## Hf2PtSe3Te3, S(Se) defect (site 2 of 3) in a sheet, 1 in 9
DFT (PBEsol) results
substitution energy: -0.3 eV

## Zr2TiMo3N6 [P312, #149], S(N) defect, 1 in 18
GAM results
remark: doubtful: it includes the strain energy of another functional's geometry
substitution energy: 0.8 eV

## SrMgZnGa2 [I-4m2, #119], Li(Ga) defect, 1 in 10
r2SCAN meta-GGA results
substitution energy: 1.1 eV

## Pt3Ni2CuAl9 [P3m1, #156], Ga(Pt) defect (site 1 of 3), 1 in 9
HSE06 hybrid DFT results
substitution energy: 3.0 eV

## platinum [I4/mmm, #139], Rh(Pt) defect, 1 in 32
PET-MAD-S 1.6 (machine-learned potential) results
substitution energy: 0.0 eV

## MoVSe2Te2 [P3m1], W substituting for Mo, 1 in 4
HSE06 hybrid DFT results
remark: doubtful: it includes the strain energy of another functional's geometry
substitution energy: 0.5 eV

## YPd2Al [P63/mmc], Si substituting for Al, 1 in 8
SOGGA results
substitution energy: -0.1 eV

## Pd5AuCu2 [I4/mmm], Pt substituting for Cu, 1 in 8
DFT (PBEsol) results
substitution energy: 0.1 eV

## CaMg2Zn9 [C2/m], Hg substituting for Zn (site 2 of 3), 1 in 27
r2SCAN meta-GGA results
substitution energy: 0.3 eV

## Sr2Cu3O5 [Cmmm, #65], Ag(Cu) defect (site 1 of 2), 1 in 12
HSE06 hybrid DFT results
substitution energy: 1.0 eV

## TiMo5IrAg [Pmm2, #25], Cd(Ag) defect, 1 in 4
r2SCAN meta-GGA results
substitution energy: -0.2 eV

## La4SnSb2 [I-42d], Ge substituting for Sn, 1 in 4
DFT (PBEsol) results
substitution energy: 0.0 eV

## LaGa2Si2 [P-3m1, #164], As(Si) defect, 1 in 18
vdW-DF3-opt2 results
remark: doubtful: it includes the strain energy of another functional's geometry
substitution energy: -0.7 eV

## ordered In0.875Ga0.125As [I-4m2, #119], P(As) defect (next to 4 In), 1 in 16
MS1 results
remark: doubtful: it includes the strain energy of another functional's geometry
substitution energy: 0.0 eV

## 2H delafossite silver aluminum oxide, Nb(Al) defect, 1 in 8
DFT (PBEsol) results
substitution energy: 3.3 eV

## CaPd4Bi2 [P42/mnm], Sr substituting for Ca, 1 in 4
r2SCAN+SOC results
remark: doubtful: it includes the strain energy of another functional's geometry
substitution energy: -0.2 eV

## V5RuSi2 [P-4m2, #115], Al(Si) defect, 1 in 8
HSE06 hybrid DFT results
substitution energy: 1.2 eV

## cubic NaO3Cl, Mg(Na) defect, 1 in 8
r2SCAN meta-GGA results
substitution energy: 1.9 eV

## manganese ditelluride [Cmcm, #63], Al(Mn) defect, 1 in 8
MACE-MPA-0 (machine-learned potential) results
remark: doubtful: it includes the strain energy of another functional's geometry
substitution energy: 0.0 eV

## molybdenum mononitride [P6_3/mmc, #194], Ge(Mo) defect (site 1 of 2), 1 in 16
AM05 results
remark: doubtful: it includes the strain energy of another functional's geometry
substitution energy: 3.2 eV

## RbNaZnS2 [C2/c, #15], Ag(Zn) defect, 1 in 6
TM results
remark: doubtful: it includes the strain energy of another functional's geometry
substitution energy: 2.2 eV

## Ti3Ir2Sn3 [P-62m, #189], Zr(Ti) defect, 1 in 9
PET-OMAD-S (machine-learned potential) results
substitution energy: -0.1 eV

## wurtzite InAs [P63mc], Cd substituting for In, 1 in 18
r2SCAN+rVV10 results
remark: doubtful
substitution energy: 0.9 eV

## Ag3SF2 [C2/m], Se substituting for S, 1 in 5
HSE06 hybrid DFT results
substitution energy: -0.2 eV